Simulation summary

Within r2SCAN+rVV10, CsC4O3SF9 (space group P21) is found to have an electrons per atom (filled shells, S 3p) of 1.6, a band centre from the valence band top (filled shells, S 3p) of -6.08 eV, an electrons per atom (filled shells, F 2p) of 5.2 and a band centre from the valence band top (filled shells, F 2p) of -5.45 eV.

Within r2SCAN+rVV10, C17H18ClNO (space group P-1) is found to have an energy above hull of 179 meV/atom, a cohesive energy of 4.91 eV/atom and a density of 1.35 g/cm³.

ZrGeSeS3 (space group Cmc21) was studied in HSE06, where its computed least direct gap equals 1.34 eV and its computed band gap with spin-orbit coupling equals 1.22 eV.

Ca3SnI8 (space group R-3m) was studied in r2SCAN+rVV10, where its computed least direct gap with spin-orbit coupling equals 3.02 eV.

Within r2SCAN, MgAg4Ga4 (space group C2/m) is found to have a plasma frequency of 6.57 eV, a rms Fermi velocity of 9.48 ×10⁵ m/s, a resistivity times mean free path of 11.4 ×10⁻¹⁶ Ω m², a lowest plasma frequency of 6.39 eV, a highest plasma frequency of 6.76 eV and a resistivity times mean free path along best axis of 11.0 ×10⁻¹⁶ Ω m².

Within r2SCAN, Sr2AuIn8 (space group P4/mmm) is found to have a nearest neighbours (Au–In) of 2.89 Å, a nearest neighbours (In–In) of 3.11 Å and a nearest neighbours (Sr–In) of 3.34 Å.

KCrSe2 (space group R-3m) was studied in HSE06, where its computed band gap equals 1.6 eV.

Within r2SCAN, SrLuSi4N7 (space group P63mc) is found to have a distance to the next valence band of 0.32 eV.

Rb2UF6 (space group Cmcm) was studied in HSE06, where its electron mass in the lightest direction equals 47 m_e, its electron density of states mass equals 25 m_e, its effective density of conduction states at 300 K equals 3.1e+21 per cm³, its hole mass in the lightest direction equals 22 m_e, its hole density of states mass equals 18 m_e and its effective density of valence states at 300 K equals 2e+21 per cm³.

Within r2SCAN, MgVPd4 (space group P4/mmm) is found to have a quadrupole coupling size (V) of 3.55 MHz and a highest NQR line (V) of 0.737 MHz.

Within r2SCAN, MnRh3 (space group Pmmn) is found to have a states at the Fermi level per eV per atom of its element (Mn 3d) of 0.62 and a states at the Fermi level per eV per atom of its element (Rh 4d) of 1.36.

SrPdSb (space group P-6m2) was studied in r2SCAN+rVV10, where its plasma frequency equals 4.75 eV, its rms Fermi velocity equals 6.97 ×10⁵ m/s, its resistivity times mean free path equals 16.1 ×10⁻¹⁶ Ω m², its lowest plasma frequency equals 3.03 eV, its highest plasma frequency equals 5.41 eV and its resistivity times mean free path along best axis equals 13.6 ×10⁻¹⁶ Ω m².

Within r2SCAN, V2MnIr2CuGa2 (space group P-4m2) is found to have a field gradient Vzz (V) of 1.15 ×10²¹ V/m², a field gradient's asymmetry (V) of 0.98, a quadrupole coupling size (V) of 1.45 MHz, a highest NQR line (V) of 0.279 MHz, a field gradient Vzz (Mn) of 0.12 ×10²¹ V/m² and a field gradient's asymmetry (Mn) of 0.00.

KCu2MoBr8 (space group P-1) was studied in r2SCAN+U+rVV10, where its mean electron effective mass equals 6.20 m_e.

Ba2Zn3Al4Sn (space group P-4m2) was studied in r2SCAN, where its elastic constant (C11) equals 88.1 GPa, its elastic constant (C12) equals 27.1 GPa, its elastic constant (C13) equals 39.1 GPa, its elastic constant (C33) equals 84.8 GPa, its elastic constant (C44) equals 36.7 GPa and its elastic constant (C66) equals 34.4 GPa.

ordered Rb0.5Na0.5CoCl3 (space group C2/c) was studied in r2SCAN+U+rVV10, where its mean Bader basin volume (Rb) equals 27.4 Å³, its mean Bader basin volume (Na) equals 10.8 Å³, its mean Bader basin volume (Co) equals 12.6 Å³ and its mean Bader basin volume (Cl) equals 31.0 Å³.